First-principles data

compound  space group  case  theory  remark  result
CaCu<sub>2</sub>O<sub>4</sub>  Pmna  cadmium atom occupying a copper lattice site, 1 out of 8  r²SCAN+D4  -  net spin moment of the cell 1 μB; largest spin moment on one atom 0.372 μB
Rb<sub>2</sub>PoCl<sub>6</sub>  I4/m  -  PBEsol  -  volume 30.8 Å³ per atom
CsRb3F8  Immm  -  PET-MAD-S 1.6 (machine-learned potential)  -  volume 19.8 Å³ per atom
NaAg<sub>2</sub>PS<sub>4</sub>  I-42m  silicon atom occupying a phosphorus lattice site, 1 out of 4  rVV10  -  substitution energy -0.73 eV
2H-barium nickelate  -  point defect Cs_Ba, 1/6 substitution  HSE06  -  calculated widest gap near the Fermi level 3.096 eV; calculated gap between filled and empty levels 0.000 eV
MgZnBiSbN4  Pc  -  LDA  -  calculated band gap 0.75 eV
HfTiTa<sub>2</sub>Ge<sub>2</sub>  I4mm  -  r2SCAN  -  density of states within about 0.4 eV of the Fermi level 0.494 states/eV per atom; shear modulus (Hill average) 65.13 GPa; Young's modulus (Hill average) 172.2 GPa; elastic constant C11 205.6 GPa; elastic constant C12 174.9 GPa; elastic constant C13 92.27 GPa
Zr<sub>3</sub>RuZn<sub>2</sub>  P-3m1  -  PBEsol  -  bulk modulus 140 GPa
AuIn<sub>8</sub> (100) surface  I4/mmm  9.8 Å thin film  PET-MAD-S 1.6 (machine-learned potential)  -  surface energy 0.37 J/m²
Sc<sub>2</sub>TiRh<sub>5</sub>B<sub>2</sub>  P4/mbm  -  MS-B86bl  -  density of states within about 0.4 eV of the Fermi level 0.263 states/eV per atom
KNa<sub>2</sub>YCl<sub>6</sub>  R-3  -  LDA  doubtful: it includes the strain energy of another functional's geometry  energy of mixing from K3YCl6 and Na3YCl6 in the R-3 structure 9.080 meV/atom
TiRh<sub>2</sub>Sn  I4/mmm  neutral tin-on-titanium antisite defect, relative to the pure elements, supercell of 32 atoms  SOGGA11  doubtful: it includes the strain energy of another functional's geometry  formation energy 2.27 eV
HfZrTaSe<sub>6</sub>  P3m1  -  LDA  -  density of states within about 0.4 eV of the Fermi level 0.312 states/eV per atom
YSiTe3  P-31m  sheet, 1 layer  r²SCAN+rVV10  -  hole mass (harmonic mean over directions) 0.258 m_e
K<sub>2</sub>MoCl<sub>4</sub>Br<sub>2</sub>  C2/m  -  PBEsol+DMFT  -  largest lasting moment of a d shell in the paramagnet 1.856 μB; largest instantaneous moment of a d shell 2.269 μB
Pb<sub>6</sub>SSe<sub>2</sub>Te<sub>3</sub>  P3m1  indium atom occupying a lead lattice site (site 1 of 6), 1 out of 18  r²SCAN+rVV10  -  net spin moment of the cell 1 μB; largest spin moment on one atom 0.242 μB